DFT results

According to DFT-HSE06, a neutral Ni interstitial in Ni3Cu3S8 [R-3m] (28-atom cell, from the pure elements) (remark: doubtful: it includes the strain energy of another functional's geometry) has a formation energy E_f of -0.01 eV.
At the DFT-r2SCAN level, the neutral O self-interstitial (O_i) in K4Ta3NbO12 [#229] (supercell of 40 atoms) shows a maximum host-atom displacement of 0.709 Å.
According to DFT-PBEsol, the neutral Sr self-interstitial (Sr_i) in Sr3Pd7Si2 [#12] (supercell of 36 atoms) has an electronic density of states near the Fermi level (within about 0.4 eV) of 0.414 states/eV per atom.
According to MACE-MPA-0 (machine-learned potential), substitutional Lu on the Sr site (Lu_Sr) in Sr2Cu3O5 [#65] (site fraction 1/8) has an energy of substitution of -2.25 eV.
According to DFT-HSE06, Co3TlInO8 [#8] has a largest single-site spin moment (m_max) of 0.394 μB and a mixing enthalpy with respect to C2/m Co3In2O8 and C2/m Co3Tl2O8 of -2.162 meV atom⁻¹.
At the DFT-r2SCAN level, neutral antisite Mo on the Nb sublattice (Mo_Nb) (next to 6 Mo, 6 Nb and 2 Pt) in Nb6Mo5Pt [#12] (supercell of 24 atoms) shows a mean radial shift ⟨Δr⟩ of the defect's first neighbours (negative if inward) of -0.013 Å and a maximum host-atom displacement of 0.033 Å.
At the r2SCAN+D4 level, substitutional Ga on the In site (Ga_In) (site 1 of 2) in BaIn2O4 [#11] (site fraction 1/8) shows an energy of substitution of -0.04 eV.
At the WC level, SrMg3SnN4 [#8] (remark: doubtful: it includes the strain energy of another functional's geometry) shows an enthalpy of formation of -0.83 eV atom⁻¹.
According to DFT-PBEsol, the (010) facet of CaMg5Ag2 [#71] (8.7 Å thick) has a workfunction of 3.27 eV.
At the DFT (LDA) level, MnPdGa2 [#123] shows a net magnetic moment μ of 0.51 μB/atom.
According to DFT-HSE06, CaBi2ZrO6 [R3] has a computed max. energy gap near E_F of 4.418 eV and a computed gap between the highest occupied and lowest unoccupied levels of 4.418 eV.
According to DFT-PBEsol, GaPS3Se [#1] has a computed E_gap of 1.84 eV.
At the DFT-HSE06 level, Mg2Zn2Se3Te [Cm] shows a computed E_gap of 2.40 eV.
At the DFT-HSE06 level, the (001) facet of KAlS2 [#15] (7.6 Å thick) shows an ionisation energy of 6.22 eV.
According to r2SCAN+D3(BJ), Pt4Se5STe2 [#1] has an average distance from S to its 3 nearest neighbors of 2.439 Å.
According to r2SCAN+D3(BJ)-ATM, Mg4ZnSn3 [#123] has a computed E_gap of 0.00 eV.
According to DFT-PBEsol, a neutral vacant N site (Va_N) in Sr5IrSnN2 [#123] (36-site supercell, all Δμ = 0 relative to the elemental phases) (remark: not the ground state) has a formation energy E_f of 2.23 eV.
At the HSEsol level, a (110) film of gallium nitride (GaN) (thickness ≈ 8 Å) shows an ionisation energy of 5.09 eV.
At the DFT-HSE06 level, substitutional Ag on the W site (Ag_W) in orthorhombic tungsten diphosphide (25% Ag substitution) (remark: doubtful: the average over energy may be far from the value at the Fermi level itself, and can even change the other way) shows an electronic density of states near the Fermi level (within about 0.4 eV) of 0.193 states/eV per atom.
At the DFT-HSE06 level, the (100) facet of Cs2MgI4 [#139] (8.7 Å thick) shows a γ_surf of 0.11 J/m2.
At the r2SCAN+D3(BJ) level, a sheet of SiBiTe3 [R-3] (3 layers) shows an ionisation energy of 5.16 eV.
According to DFT-PBEsol, α-molybdenum diboride [#191] has an electronic density of states near the Fermi level (within about 0.4 eV) of 0.479 states/eV per atom.
According to AM05, the (11-20) surface of WMo3Ru4 [P-6m2] (4.1 Å film) has an electronic density of states near the Fermi level (within about 0.2 eV) of 1.260 states/eV per atom.
According to DFT-PBEsol, WPd8 [#139] has a V/N of 14.6 Å^3/atom.